crystal	symmetry	functional	remark	result
K2CuF4	I4/mmm	GGA-PBEsol	not the ground state	net spin moment 0.00 Bohr magnetons per atom
N₆Nb₄TaTi	P3m1	MACE-MPA-0 (machine-learned potential)	-	heat of formation -1.15 eV atom⁻¹